Simulation summary

Within RPBE ΔSCF on r²SCAN+rVV10 geometries, an N atom (in C4H12NSi; bonded to 2 C and Si, and to Ir of the surface) of reacted SiMe3(NMe2) (split into C4H12NSi (on Ir and O) and CH3 (on O)) on (111) surface of iridium with 25% of its fcc hollows occupied by oxygen in a 2×2 superstructure (areal coverage of 0.98 per square nanometer) (remark: not checked against measurements; other products may be lower) is found to have a N 1s binding energy plus the adsorbate-free surface's work function, minus the 1s binding energy of N bonded to 2 C and one Si in gas-phase Me3SiNMe2 of 1.10 eV.

The reaction NH3(g) → NH2* + H* (dissociative adsorption; NH2 goes to the Ga atom and H to the N atom) at two bonded surface atoms (bare Ga and bare N) on clean (10-10) face of GaN in which one indium atom occupies the nearest like surface site sharing no bond with the reaction site (slab model with a 1.32 nm² lateral cell) was studied in r²SCAN+rVV10, where its ΔZPE of the transition state relative to the separated reactants equals -0.03 eV and its zero-point energy correction to the reaction energy from the separated reactants to the product equals 0.11 eV.

The reaction Ge-H* + BuSH → Ge-SBu* + H2 (BuSH = butanethiol) on Si0.5Ge0.5(100), with OH on each dimer's Si and H on its Ge, on alternate sides of the row (1.22 nm² of surface per supercell) was studied in optB88-vdW//r²SCAN+rVV10 (remark: r2SCAN+rVV10 missed its lab check on barriers; one random arrangement of the alloy), where its activation energy from the adsorbed state equals 1.46 eV and its ΔE‡ relative to the separated reactants equals 0.69 eV.

A Cl atom (in Cl3Si; bonded to Si; accepting an H bond from O; one of 3 alike) of the adsorbed product of the step O-H* + SiCl4 → O-SiCl3* + HCl on hydroxylated α-Al2O3(0001), with 15.3 bridging OH per nm² (coverage 0.73 per nm²) was studied in r²SCAN on r²SCAN+rVV10 geometries (remark: the product may have lower forms), where its net Bader charge of the chlorine atom in the ground state equals -0.75 e, its final-state Bader charge of Cl, including the core-hole charge equals 0.02 e and its adsorbate Bader electron gain in the core-hole state (overstates charge transfer) equals 0.14.

Within RPBE, substitutional N (N_Ni) in the off-centre configuration in orthorhombic nickel monosilicide [Pnma] (remark: not checked against measurements) is found to have a ΔE<sub>f</sub> relative to the most stable N site (Ni-rich limit set by E<sub>f</sub> = 0 for a native defect) of 0.25 eV, a ΔE<sub>f</sub> relative to the most stable N site (Si-rich limit set by E<sub>f</sub> = 0 for a native defect) of 0.00 eV and a relative formation energy of N (most stable site = 0) at chemical potentials midway between the two limits of 0.00 eV.

The reaction O-H* + O-Si(nPr)(OMe)2* → (O)2Si(nPr)(OMe)* + MeOH (later ligand exchange; following O-H* + Si(nPr)(OMe)3 → O-Si(nPr)(OMe)2* + MeOH; the grafted Si is bonded to one O of the surface) on amorphous SiO<sub>2</sub> with 4.1 OH/nm² (slab model with a 1.45 nm² lateral cell) was studied in ωB97M-V//r²SCAN+rVV10 with a CCSD(T) cluster correction (remark: not checked against measurements; one patch of a glass that a learned potential made), where its reaction energy ΔE<sub>r</sub> to the isolated products equals 0.67 eV, its reaction energy to the adsorbed products, before desorption equals 0.34 eV and its E<sub>des</sub> of the gaseous product equals 0.34 eV.

the gas-phase dissociative electron attachment e⁻ + SiH3(NCO) → SiH2(NCO)⁻ + H was studied in PBE0-D3(BJ)//ωB97X-D3(BJ) (remark: not checked against measurements), where its minimum energy thermochemically required for the reaction at 0 K equals 1.92 eV.

the dissociation step *CH<sub>2</sub>C(C)CH → *CH<sub>2</sub>CCH + *C on the (10-11) facet of Ru was studied in optB88-vdW//rev-vdW-DF2 (remark: the same calculation in rev-vdW-DF2 missed its lab check), where its intrinsic activation energy of the surface step, from the adsorbed reactant equals 1.20 eV.

Within DFT (r2SCAN), a Zn atom (bonded to 4 O; 3.59 Å from the defect) at an O vacancy holding one H (charge +1; as H on metal; the missing O was bonded to 2 Ga and 1 Zn; nearest metals Ga at 1.8 Å, Zn at 2.0 Å, Ga at 2.7 Å, Zn at 3.1 Å and Zn at 3.6 Å) in amorphous InGaZnO4 of low density (5.24 g/cm³) (remark: not checked against measurements; a learned potential made the glass; without the cell's charged background, about 0.2 eV higher per unit of positive charge; with the core hole its sign may differ) is found to have a Zn 1s binding energy shift in the initial-state approximation, relative to the Zn mean in the pristine film of 0.13 eV and an initial-state Zn 1s core-level shift (CLS) from the same atom's binding energy in the pristine structure of 0.17 eV.

Within HSE06 (relaxed in HSE06), F occupying the oxygen site in amorphous 5:1:6 In-Ga-Zn oxide (originally fourfold-coordinated O site, 2.03 Å to In, 2.05 Å to Zn, 2.09 Å to In, 2.44 Å to Zn) (remark: a learned potential made the glass; not checked against measurements; one site in one model; in a larger cell the conduction band may take its electrons) is found to have a transition level ε(+1/-1) measured down from the CBM of -0.91 eV.

the cleavage of the Mo–O bond by aqueous HF<sub>2</sub>⁻ in the MoO<sub>2</sub>(OH)-OMoO<sub>2</sub>OH cluster model of MoO<sub>3</sub> (3 additional explicit H₂O, etchant at 1 mol L⁻¹, path starting with binding of the new group at the metal center) was studied in LC-ωPBE-D3(BJ)/SMD//B3LYP-D4 (remark: this method missed its lab check; in ωB97M-V/SMD it lies below a neighboring minimum, so is no barrier from that side; includes the metal's uptake of water; the metal may hold too few waters; forms with a further bridge, which can be much lower, were left out), where its G(TS3, Mo-O breaking) − ΣG(isolated reactants) at 25 °C equals -6.2 kJ mol⁻¹.

ReO3-type titanous fluoride was studied in RPBE//rev-vdW-DF2 (remark: not checked against measurements; open d shells are described poorly without a U), where its formation free energy at 200 °C including harmonic vibrational contributions, with solid Ti and F<sub>2</sub> gas at 1 bar as reference states equals -2.943 eV per atom, its formation free energy at 300 °C including harmonic vibrational contributions, with solid Ti and F<sub>2</sub> gas at 1 bar as reference states equals -2.883 eV per atom and its formation free energy at 400 °C including harmonic vibrational contributions, with solid Ti and F<sub>2</sub> gas at 1 bar as reference states equals -2.824 eV per atom.

the reaction Rh(CH<sub>2</sub>CHCH<sub>2</sub>)(CO)<sub>2</sub>* + O* → Rh(CH<sub>2</sub>CHCH)(CO)<sub>2</sub>* + OH* on the Rh(211) surface was studied in rev-vdW-DF2 (remark: this method puts whole depositions too far uphill), where its energy change of the surface reaction, each species adsorbed on its own equals -0.23 eV.

The reaction O-H* + MoO2Cl2 → O-MoO2Cl* + HCl at a full inhibitor layer of trimethoxy(propyl)silane (bound by Si(nPr)(OMe)3 + H* → SiC5H13O2* + CH4O; 1.8 per nm²), less one molecule per cell, on TiN(111), with a full layer of O in the places of the next N, and H on one O in three (1.62 nm² cell) was studied in r²SCAN+rVV10 (remark: not checked against measurements; from a constrained structure, not a true saddle; the products lie above the transition state), where its ΔE‡ relative to the separated reactants equals -0.95 eV and its transition-state energy difference between the inhibited and uninhibited surfaces (inhibited − uninhibited, each at its best site) equals -0.62 eV.

the aqueous cleavage of the Ge-O bond of Ge(OH)3-OSiH3 (a cluster model of SiGe's oxide) by water (3 further explicit waters, in pure water, associative path) was studied in ωB97M-V/SMD//B3LYP-D4 (remark: this method missed its lab check), where its electronic energy of INT3 (adduct) relative to the separated reactants equals -15.3 kJ mol⁻¹, its E<sub>elec</sub> rel. to isolated reactants (TS4, Ge-O breaking) equals -15.3 kJ mol⁻¹ and its electronic energy of the exit-channel complex relative to the separated-reactant asymptote equals -33.7 kJ mol⁻¹.

Within ωB97M-V/SMD//B3LYP-D4, the wet-etch step in which HF(aq) and H<sub>3</sub>O⁺(aq) together cleave the Si-O bond of Si(OH)<sub>3</sub>-OB(OH)<sub>2</sub> (model cluster for borosilicate glass) (3 additional explicit water molecules, 1 M preassociated etchant, associative pathway) (remark: this method missed its lab check) is found to have a G<sub>rel</sub> of the reactant complex (RC) at 25 °C, with the infinitely separated reactants set to zero of 22.9 kJ mol⁻¹, a Gibbs activation energy ΔG‡ of TS1 measured from the separate reactants (2 H transfers with formation of the Si-F bond, 25 °C) of 57.1 kJ mol⁻¹, a free energy ΔG of the reaction intermediate referenced to infinitely separated reactants (adduct, 25 °C) of 21.3 kJ mol⁻¹, a G(TS2) − ΣG(isolated reactants) for Si–O bond breaking with 2 H transfers at 25 °C of 41.2 kJ mol⁻¹ and a Gibbs energy ΔG of the post-reactive complex relative to the reactants at infinite separation (25 °C) of 4.7 kJ mol⁻¹.